{"compound": "rorisite (CaClF)", "space_group": "P4/nmm", "method": "DFT-r2SCAN", "magnetic moment per atom [μB/atom]": 0.00}
{"compound": "AlAsGa2Te3", "space_group": "Cm", "method": "r2SCAN+rVV10", "bulk elastic modulus [GPa]": 44}
{"compound": "NaNbO2", "space_group": "P63/mmc", "method": "r2SCAN+rVV10", "calculated density [g/cm3]": 5.69, "energy above the convex hull of competing phases [meV/atom]": -101, "cohesive energy of the solid [eV atom⁻¹]": 5.92}
{"compound": "TiWP2", "space_group": "P-6m2", "method": "DFT-r2SCAN", "bulk elastic modulus [GPa]": 189}
{"compound": "As2Te4Zr5", "space_group": "R-3m", "method": "r2SCAN+rVV10", "bulk elastic modulus [GPa]": 60}
{"compound": "Ba2FeLiN3Zn", "space_group": "Cc", "method": "DFT-r2SCAN", "calculated density [g/cm3]": 5.16, "energy above the convex hull of competing phases [meV/atom]": 94, "cohesive energy of the solid [eV atom⁻¹]": 3.79}
{"compound": "HgLiPS4", "space_group": "I-4", "method": "DFT-HSE06", "calculated smallest direct band-gap energy Eg,dir [eV]": 3.56}
{"compound": "B12BeC2", "space_group": "R-3m", "system": "spin polarisation off", "method": "DFT-r2SCAN", "atomic volume [Å³ per atom]": 7.4}